Simulation summary

Q: What does ωB97M-V/SMD//B3LYP-D4 give for HF/H₃PO₄ cleavage of the Si-O bond in Si(OH)F₂-OH in water (associative reaction path, 1 M etchant as a preformed complex, 3 added explicit waters) (remark: this method missed its lab check; a structure keeps a stray imaginary mode)?
A: The electronic energy of the third transition state (Si–O bond breaking) with respect to the separated reactants is -44.3 kJ/mol.